Formula	Space group	System	Functional	Remark	Result
trigonal CTa₂	P3̄m1	Cu_C, rich limits set by the pure elements or spontaneous vacancies, ignoring other compounds	RPBE on r2SCAN geometries	not checked against measurements	defect formation energy of dissolved Cu, Ta-rich chemical potentials, bulk Cu reference 3.85 eV; defect formation energy of dissolved Cu, C-rich chemical potentials, bulk Cu reference 5.84 eV
sp²-bonded amorphous phase of BN	-	one HF molecule, at one cell's lowest site, centred 2.79 Å from the nearest atom of the undisturbed glass, closest contact H to N 1.75 Å	r2SCAN on r2SCAN+rVV10 geometries	not checked against measurements; the glass is a bond-switching model; for the intact gas, which may also react with the glass	E(host + dissolved gas) − E(host) − E(free gas) -0.50 eV
SiO₂ in the amorphous state	-	one CO2 molecule, at one cell's lowest site, centred 3.17 Å from the nearest atom of the undisturbed glass, closest contact O to O 3.04 Å	r2SCAN on r2SCAN+rVV10 geometries	not checked against measurements; a learned potential made the glass	E(host + dissolved gas) − E(host) − E(free gas) -0.21 eV
trigonal NTa₂	P3̄1m	Sn_N, the lowest of the inequivalent sites	PBEsol on r2SCAN geometries	not checked against measurements	E_sol(Sn) vs. bulk Sn and N₂ 10.38 eV